Simulation summary

compound; system; theory; remark; reaction energy ΔE for taking up the ligand [eV]
amorphous ZrF4; reaction Zr(OCH3)3* + F* + CH3OH(g) → Zr(OCH3)4* + HF(g) at a top Zr atom (originally bonded to 6 F), 1.39 nm² cell; r2SCAN+rVV10; "not checked against measurements; a state may be metastable; one site of one small amorphous model"; 0.69
fluorinated monoclinic HfO2(-111), with 18.3 F per nm²; "reaction Hf* + CH3CN(g) → Hf(CH3CN)* at a top Hf atom (originally bonded to 6 F; already out on the surface, 6.3 Å from its lattice site), in a rebuilt form of the surface, 1.31 nm² cell"; HSE06-D3(BJ)//r2SCAN+rVV10; "not checked against measurements; the surface has many rebuilt forms, and lower ones may exist; the surface is metastable, as it has a lower form"; -1.15